Calculated properties

## SiMe3(OH) adsorbed on bare Rh(111), coverage 1.01 per nm², intact
r²SCAN+rVV10 results
sum of the net atomic Bader charges over the adsorbate: 0.04 e
ΔWF on adsorption: -1.14 eV

## gas-phase ion-pair formation e⁻ + Ru(allyl)(CO)2 → Ru(CO)2⁺ + allyl⁻ + e⁻
ωB97M-V//ωB97X-D3(BJ) results
remark: not checked against measurements
thermochemical threshold at 0 K: 9.95 eV